Computed values

At the DFT (PBE) level, TlCu4Se3 (P4/mmm) (-2% uniaxial strain along [001]) shows a density of states N(E) averaged over approximately E_F ± 0.2 eV of 0.361 states/eV per atom. At the rev-vdW-DF2 level, WAsF (P-6m2) shows a density of states N(E) averaged over approximately E_F ± 0.2 eV of 0.909 states/eV per atom. At the DFT (PBEsol) level, hexagonal diiron silicide (Fe2Si) (P63/mmc) (P = 1.5 GPa) shows a density of states N(E) averaged over approximately E_F ± 0.2 eV of 0.978 states/eV per atom, a spin polarization near E_F of -39.20 % and a largest local magnetic moment (spin contribution) of 2.029 μ_B. At the DFT (PBEsol) level, rhombohedral InB3N2As2 (R3m) shows a density of states N(E) averaged over approximately E_F ± 0.2 eV of 0.093 states/eV per atom. According to r2SCAN meta-GGA, hexagonal WVS2Te2 (P-6m2) (cell parameters taken from WMoS2Te2) has a density of states N(E) averaged over approximately E_F ± 0.2 eV of 0.237 states/eV per atom, a spin polarization near E_F of -80.13 % and a largest local magnetic moment (spin contribution) of 0.966 μ_B. Experiment gives unstrained Fe0.5Ni0.5 (alloy, Fm-3m) an ordered moment of 2.6 μB (for Fe, neutron diffraction and magnetometry). At the DFT-LDA level, orthorhombic NiFe (Pmmn) (biaxially strained by -2% in the (001) plane) shows a density of states N(E) averaged over approximately E_F ± 0.2 eV of 0.989 states/eV per atom, an average electron speed at the Fermi level of 2.602 10⁵ m/s, a spin polarization near E_F of -25.55 % and a largest local magnetic moment (spin contribution) of 2.435 μ_B. According to r2SCAN meta-GGA, Mg2Cd (Fm-3m) (on the lattice of Mg2Sn) has a density of states N(E) averaged over approximately E_F ± 0.2 eV of 0.479 states/eV per atom and an average electron speed at the Fermi level of 9.701 10⁵ m/s. At the r2SCAN meta-GGA level, trigonal Pb3Ge2Sn (P3m1) shows a density of states N(E) averaged over approximately E_F ± 0.2 eV of 0.180 states/eV per atom.